1. InGaZnO4 with an amorphous structure, Ga atom (bonded to 5 O; to 6 O without the defect; 2.34 Å from the defect) at an O vacancy (charge +2; the missing O was bonded to 2 In and 2 Ga; nearest metals Ga at 2.2 Å, In at 2.3 Å, Ga at 2.3 Å, In at 2.7 Å and Zn at 3.0 Å): r²SCAN (remark: not checked against measurements; a learned potential made the glass; includes a lasting rearrangement of the glass; without the cell's charged background, about 0.2 eV higher per unit of positive charge; with the core hole its sign may differ) Ga 1s BE shift (initial state only) vs. mean Ga BE of the defect-free film 0.23 eV, Ga 1s binding energy shift in the initial-state approximation, relative to the same atom without the defect 0.29 eV